DFT results

compound	space group	functional	remark	highest phonon wavenumber at q = 0 (without LO–TO splitting) [1/cm]
ordered ZnS0.2Te0.8	I-4m2	Stillinger-Weber (force field)	without LO-TO splitting	406